Nb₂Si₂₅C₂₇ (I4̄m2, tetragonal), mid pair; HSE06 hybrid DFT (remark: doubtful: the moment doesn't fit the electron count, so bands are partly filled on this k-mesh); calculated largest gap near EF: 2.170 eV; calculated gap between the highest occupied and lowest unoccupied levels: 0.000 eV; total spin magnetic moment of the cell: 1.25 μB; largest on-site spin moment: 0.423 μB
BiAlSr₂O₆ (P2₁/c, monoclinic); r2SCAN meta-GGA; calculated largest gap near EF: 3.072 eV; calculated gap between the highest occupied and lowest unoccupied levels: 1.516 eV
PbCd5S3Se3 (Cm), neutral S vacancy (next to 2 Cd and 2 Pb), 36-atom cell; HSE06 hybrid DFT; calculated largest gap near EF: 1.198 eV; calculated gap between the highest occupied and lowest unoccupied levels: 1.198 eV
Sc3InN4 (Pmmn), Sn substituting for Sc (site 2 of 3), 1 in 12; HSE06 hybrid DFT; calculated largest gap near EF: 1.531 eV; calculated gap between the highest occupied and lowest unoccupied levels: 0.000 eV
MgMoN2 (P63/mmc), Mn substituting for Mg, 25% Mn; B3LYP; calculated largest gap near EF: 1.622 eV; calculated gap between the highest occupied and lowest unoccupied levels: 1.622 eV; total spin magnetic moment of the cell: 5 μB; largest on-site spin moment: 4.315 μB
ordered AlP₀.₃₇₅As₀.₅Sb₀.₁₂₅ (Pm, monoclinic); HSE06 hybrid DFT; calculated largest gap near EF: 1.570 eV; calculated gap between the highest occupied and lowest unoccupied levels: 1.570 eV
kesterite-type CZTS, Se incorporated on the Zn sublattice (Se_Zn), 1 out of 4; HSE06 hybrid DFT; calculated largest gap near EF: 1.368 eV; calculated gap between the highest occupied and lowest unoccupied levels: 1.368 eV
LiFeTi2O6 (R3); r2SCAN+rVV10 (remark: not the ground state); calculated largest gap near EF: 1.824 eV; calculated gap between the highest occupied and lowest unoccupied levels: 1.824 eV